With r²SCAN, we obtain for monoclinic francium silver gold sulfide Fr2Ag5AuS4 in C2/m, #12 an average volume per atom of 32.1 Å³ per atom.